Calculations on Ti(OiPr)4 adsorbed on Ge(100)-(2×1), with one Cl on each dimer atom (coverage 0.39 per nm², intact) with r2SCAN+rVV10 yield a d_min(Ti_ads···Cl_surf), nonbonded of 3.74 Å and a largest Δd(Ti-O) on adsorption of -0.016 Å.